[Boltzmann equation in the hybrid HSE06+D3] LiHCO3 in #2, temperature: 300: orientationally averaged κph at T = 300 K from the BTE with HSE06 force constants = 2.48 W/mK, smallest eigenvalue of κ_lat (HSE06, phonon BTE, T = 300 K) = 2.00 W/mK, HSE06 Boltzmann-transport lattice thermal conductivity anisotropy (highest/lowest direction) at 300 K = 1.52, HSE06-BTE average phonon linewidth normalized by frequency at 300 K = 7.70 %, coherence fraction κC/κL at 300 K (HSE06, BTE) = 16.23 %
[r2SCAN+rVV10] Ba5Br2In4Sn4 in #166: cell volume per atom = 34.8 Å^3/atom
[r²SCAN] Al7O12Sc in #161, (0001) surface: E_surf = 1.71 J/m²
[r²SCAN] B24Ba3La in #229: E_f = -0.54 eV atom⁻¹